Simulation summary

We ran RPBE//r2SCAN+rVV10 on the reaction C4H11O3Si* + H2O → Si(nBu)(OH)3 + OH* at a full inhibitor layer of butyltrihydroxysilane (bound by Si(nBu)(OH)3 → SiC4H11O3* + ½ H2; 5.1 per nm²) on bare Ru(0001) (1.57 nm² cell) (remark: r2SCAN+rVV10 missed its lab check on layers' densities and losses) and found that its reaction energy to the fully separated products, referenced to the separated reactants is -1.94 eV.

We ran rev-vdW-DF2//r2SCAN+rVV10 on the reaction [C2H5S]* + Ru(tmm)(CO)3 → [C2H5S]Ru(tmm)(CO)2* + CO (Ru(tmm)(CO)3 = tricarbonyl(trimethylenemethane)ruthenium) at a full inhibitor layer of diethyl sulfide (bound by Et2S → C2H5S* + C2H5*; 2.2 per nm²) on clean (100) surface of TiN (in-plane cell area 1.78 nm²) (remark: not checked against measurements; other bonds change too) and found that its energy of the adsorbed products relative to the separated reactants is -0.02 eV.

We ran transition-state theory on rev-vdW-DF2//r2SCAN+rVV10 on dicarbonyl(cyclopentadienyl)cobalt adsorbed on a full inhibitor layer of aniline (bound by aniline → C6H6N* + ½ H2; 5.4 per nm²) on bare Cu(111) slab (10 Pa gas pressure, 1.48 nm² cell) (remark: not checked against measurements; with estimated vibrations) and found that its log10 of the equilibrium fractional coverage of the molecular (non-dissociated) precursor state at 250 °C, ignoring its reactions is -10.6.

When the reaction MoF6 → MoF4* + F* + F* at a full inhibitor layer of trimethoxy(propyl)silane (bound by Si(nPr)(OMe)3 → SiC5H13O2* + CH2O* + ½ H2; 2.0 per nm²) on bare Mo(110) (1.54 nm² cell) is calculated with r2SCAN+rVV10 (remark: the inhibitors move aside, over an unknown barrier), the transition-state Mo···F separation, minimum of 3 reacting pairs is 2.03 Å, the maximum reacting Mo-F separation at the transition state among 3 is 2.92 Å and the interatomic distance of the reacting Mo–Mo pair in the TS geometry is 2.98 Å.

When Ge2H6 adsorbed on OH-terminated amorphous HfO<sub>2</sub> (6.7 OH nm⁻²) (in-plane cell area 1.19 nm²) is calculated with transition-state theory on rev-vdW-DF2//r2SCAN+rVV10 (remark: not checked against measurements; one patch of a glass that a learned potential made), the activation energy for molecular desorption from the Arrhenius equation at 250 °C is 0.39 eV, the base-10 logarithm of the rate constant for desorption of the intact molecule in s⁻¹ at 150 °C is 10.7, the base-10 logarithm of the rate constant for desorption of the intact molecule in s⁻¹ at 250 °C is 11.7, the base-10 logarithm of the rate constant for desorption of the intact molecule in s⁻¹ at 350 °C is 12.2 and the base-10 logarithm of the rate constant for desorption of the intact molecule in s⁻¹ at 450 °C is 12.6.

When the reaction AlMe2(OiPr) → AlC4H10O* + CH3* (AlMe2(OiPr) = isopropoxodimethylaluminium) at a full inhibitor layer of aniline (bound by aniline → C6H6N* + ½ H2; 2.7 per nm²) on bare W(110) (1.48 nm² cell, gas at 10 Pa) is calculated with transition-state theory on optB88-vdW//r2SCAN+rVV10 (remark: not checked against measurements; an unconfirmed saddle; the inhibitors move aside, over an unknown barrier; the product can fall back, so it assumes a further step that takes 1 s; the top may be a constrained point on the way into the layer; with estimated vibrations), the base-10 logarithm of the per-site net rate in s⁻¹ at 150 °C, assuming no competing reactions is -12.2, the base-10 logarithm of the per-site net rate in s⁻¹ at 250 °C, assuming no competing reactions is -12.6 and the base-10 logarithm of the per-site net rate in s⁻¹ at 350 °C, assuming no competing reactions is -13.1.

We ran transition-state theory on rev-vdW-DF2//r2SCAN+rVV10 on the reaction O-H* + Ru(EtCp)2 → O-Ru(EtCp)* + EtCpH (Ru(EtCp)2 = bis(ethylcyclopentadienyl)ruthenium) at a full inhibitor layer of (dimethylamino)dimethyl(octyl)silane (bound by SiMe2(nOct)(NMe2) + H* → SiC10H23* + C2H7N; 2.8 per nm²), less one molecule per cell, on OH-terminated amorphous SiO<sub>2</sub> (4.1 OH nm⁻²) (10 Pa gas pressure, 1.45 nm² cell) (remark: not checked against measurements; an unconfirmed saddle; one patch of a glass that a learned potential made; the reference layer relaxed to a lower form; the separated products may be too high; the slab has a lower form; with estimated vibrations) and found that its base-10 logarithm of the per-site net rate in s⁻¹ at 150 °C, assuming no competing reactions is -19.9, its base-10 logarithm of the per-site net rate in s⁻¹ at 250 °C, assuming no competing reactions is -16.7 and its base-10 logarithm of the per-site net rate in s⁻¹ at 350 °C, assuming no competing reactions is -14.5.

When the reaction Ru(dmbd)(CO)3 → RuC9H10O3* (in which the surface's Si-N bond parts; Ru(dmbd)(CO)3 = tricarbonyl(2,3-dimethylbutadiene)ruthenium) on amorphous Si<sub>3</sub>N<sub>4</sub> slab terminated by F (4.3 per nm²) and NH (4.3 per nm²) (10 Pa gas pressure, 1.16 nm² cell) is calculated with transition-state theory on HSE06-D3(BJ)//r2SCAN+rVV10 (remark: r2SCAN+rVV10 missed its lab check on sticking probabilities; its edge-sharing tetrahedra may be unusually reactive; one patch of a glass that a learned potential made; the product can fall back, so it assumes a further step that takes 1 s; the slab has a lower form; with estimated vibrations), the base-10 logarithm of the per-site net rate in s⁻¹ at 150 °C, assuming no competing reactions is -18.3, the base-10 logarithm of the per-site net rate in s⁻¹ at 250 °C, assuming no competing reactions is -15.3, the base-10 logarithm of the per-site net rate in s⁻¹ at 350 °C, assuming no competing reactions is -13.3 and the base-10 logarithm of the per-site net rate in s⁻¹ at 450 °C, assuming no competing reactions is -12.3.

We ran transition-state theory on rev-vdW-DF2//r2SCAN+rVV10 on bis(ethylcyclopentadienyl)ruthenium adsorbed on dimerized (100) face of Si<sub>0.5</sub>Ge<sub>0.5</sub> (2×1 reconstruction, every dimer atom singly H-terminated) (in-plane cell area 1.22 nm²) (remark: not checked against measurements; one random arrangement of the alloy) and found that its activation energy for molecular desorption from the Arrhenius equation at 250 °C is 0.52 eV, its base-10 logarithm of the rate constant for desorption of the intact molecule in s⁻¹ at 150 °C is 11.0, its base-10 logarithm of the rate constant for desorption of the intact molecule in s⁻¹ at 250 °C is 12.2 and its base-10 logarithm of the rate constant for desorption of the intact molecule in s⁻¹ at 350 °C is 13.0.